compound  system  theory  remark  result
Ge_3≡Ge• + F near the interface of GeO₂ on Ge(001), with the GeO₂ nitrided  0.9 Å into the Ge from interface 2  DFT-HSE06  one site in one model; a metastable level; a lower structure may be missing; the defect moves or rebonds away from this site; this method missed its lab check  transition level above valence band of Ge (-1/-2) 0.42 eV
H interstitial close to the Ge(001)/Al₂O₃ interface  2.2 Å into the amorphous Al2O3 from interface 2, the lower (001) face of Ge against Al2O3, bonded to 1 O at charge +1, bonded to 1 O at charge -1  TASK  one site in one model; one charge is only metastable; the H stays a proton, with its electrons on the stack's own atoms; the same calculation in HSE06 missed its lab check  transition level above valence band of Ge (+1/0) 1.16 eV; transition level above valence band of Ge (0/-1) -0.34 eV
O vacancy complexed with added hydrogen near the interface of a HfO₂ film with its Ge(001) substrate  0.4 Å into the amorphous HfO2 from interface 1, the upper (001) face of Ge against HfO2  TASK  one site in one model; a metastable level in HSE06; the passivant doesn't stay bonded at the defect; includes a wider rearrangement of the stack; the same calculation in HSE06 missed its lab check  transition level above valence band of Ge (+2/+1) 0.11 eV; transition level above valence band of Ge (0/-1) 0.29 eV